compound, method, remark, "substitution energy (Zn taken from solid Zn, Al returned to solid Al) [eV]", "segregation energy (from the like site 4.4 Å deep, negative if this site is favored) [eV]"
substitutional Zn at the Al site 2.2 Å below the Al/Ir-terminated IrAl(110) surface, r2SCAN+rVV10 on rescaled rev-vdW-DF2 geometries, the same calculation in rev-vdW-DF2 missed its lab check on pure metals, 1.60, 0.22